With r²SCAN with semicore states, we obtain for an In atom (bonded to 5 O at 2.05 to 2.22 Å) in amorphous In-Ga mixed oxide with a molar In-to-Ga ratio of 2:1 (defect-free, quenched sample 2) (remark: such values missed their lab check, which had only other elements; a learned potential made the glass) an indium-115 quadrupolar coupling C_Q of -337 MHz.
Calculations on an In atom (bonded to 5 O; to 6 O without the defect; 3.17 Å from the defect) at interstitial H (charge -1; as a hydroxyl; nearest metals Ga at 2.6 Å, In at 2.6 Å, Ga at 2.6 Å, In at 2.7 Å and Ga at 3.1 Å) in amorphous In-Ga-Zn oxide (In:Ga:Zn = 2:2:1) with LAK on r²SCAN geometries (remark: such values missed their lab check, which had only other elements; a learned potential made the glass; it may ionize in a larger cell; metals trap two of the electrons, and in HSE06 such forms are almost never as stable as charge +1; the sign means little, as η is near 1) yield an indium-115 quadrupolar coupling C_Q of -112 MHz.
Calculations on an In atom (bonded to 5 O; 3.62 Å from the defect) at an O vacancy holding one H (charge +1; as H on metal; the missing O was bonded to 3 In; nearest metals In at 2.0 Å, In at 2.1 Å, In at 2.8 Å, In at 3.3 Å and In at 3.7 Å) in amorphous In-Zn mixed oxide with a molar In-to-Zn ratio of 2:1 with LAK on r²SCAN geometries (remark: such values missed their lab check, which had only other elements; a learned potential made the glass) yield an indium-115 quadrupolar coupling C_Q of 246 MHz.
With r²SCAN with semicore states, we obtain for an In atom (bonded to 5 O at 2.05 to 2.26 Å) in amorphous In-Zn mixed oxide with a molar In-to-Zn ratio of 5:1 (defect-free, quenched sample 2) (remark: such values missed their lab check, which had only other elements; a learned potential made the glass) an indium-115 quadrupolar coupling C_Q of -169 MHz.
Calculations on an In atom (bonded to 5 O at 2.08 to 2.22 Å) in amorphous In-Ga-Zn-O (In:Ga:Zn = 2:1:2) (defect-free, quenched sample 1) with HSE06 on r²SCAN geometries (remark: such values missed their lab check, which had only other elements; a learned potential made the glass) yield an indium-115 quadrupolar coupling C_Q of 371 MHz.
With HSE06 on r²SCAN geometries, we obtain for an In atom (bonded to 5 O; to 6 O without the defect; 3.82 Å from the defect) at interstitial H (charge -1; as a hydroxyl; nearest metals Ga at 2.5 Å, In at 2.7 Å, Zn at 3.0 Å, In at 3.4 Å and In at 3.5 Å) in InGaZnO$_{4}$ (amorphous, quench rate = 270 K/ps) (remark: such values missed their lab check, which had only other elements; a learned potential made the glass; it may ionize in a larger cell; metals trap two of the electrons, and in HSE06 such forms are almost never as stable as charge +1) an indium-115 quadrupolar coupling C_Q of 211 MHz.
With r2SCAN, we obtain for an In atom (bonded to 6 O at 2.08 to 2.40 Å) in amorphous In-Ga-Zn-O (In:Ga:Zn = 10:1:1) (defect-free, quenched sample 2) (remark: such values missed their lab check, which had only other elements; a learned potential made the glass; the sign means little, as η is near 1) an indium-115 quadrupolar coupling C_Q of -263 MHz and an EFG tensor asymmetry of 0.90.
With r2SCAN, we obtain for an In atom (bonded to 6 O; 2.73 Å from the defect) at interstitial H (charge -1; as a hydroxyl; nearest metals Zn at 2.4 Å, Zn at 2.5 Å, In at 2.6 Å, In at 2.6 Å and In at 2.7 Å) in amorphous In-Ga-Zn oxide (In:Ga:Zn = 2:1:3) (remark: such values missed their lab check, which had only other elements; a learned potential made the glass; metals trap two of the electrons, and in HSE06 such forms are almost never as stable as charge +1; includes a lasting rearrangement of the glass) an indium-115 quadrupolar coupling C_Q of 191 MHz and an EFG tensor asymmetry of 0.44.
Calculations on an In atom (bonded to 5 O at 2.08 to 2.17 Å) in amorphous In-Ga-Zn-O (In:Ga:Zn = 2:1:1) (defect-free, quenched sample 2) with LAK on r²SCAN geometries (remark: such values missed their lab check, which had only other elements; a learned potential made the glass; the sign means little, as η is near 1) yield an indium-115 quadrupolar coupling C_Q of 137 MHz.
With r2SCAN, we obtain for an In atom (bonded to 6 O at 2.06 to 2.29 Å) in amorphous In-Ga-Zn-O (In:Ga:Zn = 1:1:2) (defect-free, quenched sample 4) (remark: such values missed their lab check, which had only other elements; a learned potential made the glass) an indium-115 quadrupolar coupling C_Q of 165 MHz and an EFG tensor asymmetry of 0.29.
With LAK on r²SCAN geometries, we obtain for an In atom (bonded to 5 O; to 6 O without the defect; 2.53 Å from the defect) at an O vacancy (charge 0; the missing O was bonded to 3 In and 1 Ga; nearest metals In at 1.3 Å, Ga at 2.0 Å, In at 2.4 Å, In at 2.5 Å and Zn at 3.1 Å) in amorphous In-Ga-Zn-O (In:Ga:Zn = 1:2:1) (remark: such values missed their lab check, which had only other elements; a learned potential made the glass) an indium-115 quadrupolar coupling C_Q of 169 MHz.
Calculations on an In atom (bonded to 6 O; 2.94 Å from the defect) at interstitial H (charge +1; as a hydroxyl; nearest metals In at 2.9 Å, In at 2.9 Å, In at 2.9 Å, In at 3.1 Å and In at 3.1 Å) in amorphous In$_{2}$O$_{3}$ with HSE06 on r²SCAN geometries (remark: such values missed their lab check, which had only other elements; a learned potential made the glass) yield an indium-115 quadrupolar coupling C_Q of -258 MHz.
Calculations on an In atom (bonded to 6 O; 3.87 Å from the defect) at an O vacancy holding two H (charge +2; as one H on metal and a hydroxyl; the missing O was bonded to 1 Ga and 3 Zn; nearest metals Ga at 1.7 Å, Zn at 2.1 Å, Zn at 2.2 Å, Zn at 2.7 Å and Ga at 3.0 Å) in amorphous In-Ga-Zn oxide (In:Ga:Zn = 1:3:2) with r2SCAN (remark: such values missed their lab check, which had only other elements; a learned potential made the glass; includes a lasting rearrangement of the glass) yield an indium-115 quadrupolar coupling C_Q of 267 MHz and an EFG tensor asymmetry of 0.65.
Calculations on an In atom (bonded to 5 O at 2.03 to 2.44 Å) in amorphous In-Ga-Zn oxide (In:Ga:Zn = 3:2:1) (defect-free, quenched sample 2) with r2SCAN (remark: such values missed their lab check, which had only other elements; a learned potential made the glass) yield an indium-115 quadrupolar coupling C_Q of -270 MHz and an EFG tensor asymmetry of 0.19.
With r2SCAN, we obtain for an In atom (bonded to 4 O and 1 H; to 5 O without the defect; 2.03 Å from the defect) at an O vacancy holding one H (charge -1; as H on metal; the missing O was bonded to 4 In; nearest metals Ga at 1.6 Å, In at 2.2 Å, In at 2.3 Å, In at 2.6 Å and In at 3.7 Å) in amorphous In-Ga mixed oxide with a molar In-to-Ga ratio of 3:1 (remark: such values missed their lab check, which had only other elements; a learned potential made the glass; it may ionize in a larger cell; metals trap two of the electrons, and in HSE06 such forms are almost never as stable as charge +1) an indium-115 quadrupolar coupling C_Q of 287 MHz and an EFG tensor asymmetry of 0.32.
With HSE06 on r²SCAN geometries, we obtain for an In atom (bonded to 5 O; to 6 O without the defect; 2.26 Å from the defect) at an O vacancy (charge 0; the missing O was bonded to 1 In and 2 Ga; nearest metals Ga at 1.5 Å, Ga at 1.5 Å, In at 2.3 Å, Ga at 2.7 Å and Ga at 3.5 Å) in amorphous In-Ga-Zn-O (In:Ga:Zn = 2:3:1) (remark: such values missed their lab check, which had only other elements; a learned potential made the glass) an indium-115 quadrupolar coupling C_Q of 373 MHz.
Calculations on an In atom (bonded to 6 O at 2.09 to 2.32 Å) in amorphous In-Ga mixed oxide with a molar In-to-Ga ratio of 1:1 (defect-free, quenched sample 1) with LAK on r²SCAN geometries (remark: such values missed their lab check, which had only other elements; a learned potential made the glass) yield an indium-115 quadrupolar coupling C_Q of 249 MHz.
Calculations on an In atom (bonded to 6 O at 2.11 to 2.35 Å) in amorphous In-Zn oxide (In:Zn = 1:1) (defect-free, quenched sample 4) with r²SCAN with semicore states (remark: such values missed their lab check, which had only other elements; a learned potential made the glass) yield an indium-115 quadrupolar coupling C_Q of -145 MHz.
Calculations on an In atom (bonded to 5 O; 3.36 Å from the defect) at an O vacancy holding two H (charge 0; as two H on metals; the missing O was bonded to 3 In and 1 Zn; nearest metals In at 1.9 Å, In at 2.5 Å, In at 2.5 Å, Zn at 2.6 Å and In at 3.6 Å) in amorphous In-Ga-Zn oxide (In:Ga:Zn = 5:1:3) with HSE06 on r²SCAN geometries (remark: such values missed their lab check, which had only other elements; a learned potential made the glass) yield an indium-115 quadrupolar coupling C_Q of 388 MHz.
With r2SCAN, we obtain for an In atom (bonded to 5 O; 3.87 Å from the defect) at an O vacancy (charge +2; the missing O was bonded to 3 In; nearest metals In at 2.6 Å, In at 2.6 Å, In at 2.7 Å, In at 3.1 Å and In at 3.5 Å) in amorphous In-Ga-Zn-O (In:Ga:Zn = 3:1:1) (remark: such values missed their lab check, which had only other elements; a learned potential made the glass) an indium-115 quadrupolar coupling C_Q of -143 MHz and an EFG tensor asymmetry of 0.75.
With HSE06 on r²SCAN geometries, we obtain for an In atom (bonded to 5 O and 1 H; to 5 O without the defect; 2.12 Å from the defect) at an O vacancy holding one H (charge +1; as H on metal; the missing O was bonded to 2 In and 2 Zn; nearest metals Zn at 2.0 Å, Zn at 2.1 Å, In at 2.1 Å, In at 2.4 Å and Zn at 3.4 Å) in amorphous In-Zn mixed oxide with a molar In-to-Zn ratio of 1:2 (remark: such values missed their lab check, which had only other elements; a learned potential made the glass; the sign means little, as η is near 1) an indium-115 quadrupolar coupling C_Q of -207 MHz.
With HSE06 on r²SCAN geometries, we obtain for an In atom (bonded to 4 O; to 5 O without the defect; 2.45 Å from the defect) at an O vacancy (charge +2; the missing O was bonded to 4 In; nearest metals In at 2.2 Å, In at 2.5 Å, In at 2.6 Å, In at 2.6 Å and Zn at 2.9 Å) in amorphous In-Zn mixed oxide with a molar In-to-Zn ratio of 1:3 (remark: such values missed their lab check, which had only other elements; a learned potential made the glass) an indium-115 quadrupolar coupling C_Q of 127 MHz.
Calculations on an In atom (bonded to 6 O at 2.08 to 2.45 Å) in amorphous In-Ga-Zn-O (In:Ga:Zn = 5:1:6) (defect-free, quenched sample 3) with r2SCAN (remark: such values missed their lab check, which had only other elements; a learned potential made the glass) yield an indium-115 quadrupolar coupling C_Q of 229 MHz and an EFG tensor asymmetry of 0.70.
Calculations on an In atom (bonded to 6 O; 3.96 Å from the defect) at an O vacancy (charge 0; the missing O was bonded to 2 In and 1 Ga; nearest metals In at 1.7 Å, In at 1.9 Å, Ga at 2.3 Å, In at 3.3 Å and In at 3.7 Å) in amorphous In-Ga-Zn-O (In:Ga:Zn = 3:1:2) with r2SCAN (remark: such values missed their lab check, which had only other elements; a learned potential made the glass; it may ionize in a larger cell) yield an indium-115 quadrupolar coupling C_Q of -199 MHz and an EFG tensor asymmetry of 0.64.
With LAK on r²SCAN geometries, we obtain for an In atom (bonded to 5 O at 2.05 to 2.31 Å) in amorphous In-Ga-Zn-O (In:Ga:Zn = 4:1:1) (defect-free, quenched sample 2) (remark: such values missed their lab check, which had only other elements; a learned potential made the glass) an indium-115 quadrupolar coupling C_Q of -175 MHz.